Simulation summary

DFT (PBEsol) gives AlBiO₆Pb₂ [#225] a ΔE_f of -1.49 eV/atom.

rev-vdW-DF2 predicts that a sheet of Hf2S3Te [C2/m] (1 layer) (remark: doubtful: it includes the strain energy of another functional's geometry) has a ΔE_f of -1.47 eV/atom.

r²SCAN+D3(BJ)-ATM predicts that Sr2Ba3CaN2Sb2 [Fmmm] has a ΔE_f of -1.11 eV/atom.

AM05 predicts that InMg₈Pd₂Pt₄Zn [#10] (remark: doubtful: it includes the strain energy of another functional's geometry) has a ΔE_f of -0.59 eV/atom.

DFT (r2SCAN) predicts that Cs₃K₃SSe₃Te₂ [#146] has a ΔE_f of -1.09 eV/atom.

hybrid DFT (HSE06) gives Au₃MgZn₄ [#12] (remark: doubtful: it includes the strain energy of another functional's geometry) a ΔE_f of -0.28 eV/atom.

WC predicts that SbVO4 [P21/c] (remark: not the ground state; doubtful: it includes the strain energy of another functional's geometry) has a ΔE_f of -1.78 eV/atom.

DFT (PBEsol) predicts that Mo₂NbTa₂VW₂ [#63] has a ΔE_f of -0.09 eV/atom.

optB88-vdW gives Mg2CrFeAl2O8 [Imm2] (remark: not the ground state; doubtful: it includes the strain energy of another functional's geometry) a ΔE_f of -2.66 eV/atom.

SCAN gives ordered Sn₀.₅Ge₀.₅Pb₃ [#111] a ΔE_f of 0.12 eV/atom.

r²SCAN+rVV10 predicts that Co₆TaTi [#25] (remark: doubtful: it includes the strain energy of another functional's geometry) has a ΔE_f of -0.12 eV/atom.

DFT (r2SCAN) gives MgNi₃ [#115] a ΔE_f of -0.06 eV/atom.